DFT results

PBEsol gives FeCo<sub>4</sub>Ni<sub>3</sub> (Pm, monoclinic) a theoretical energy band gap of 0.00 eV.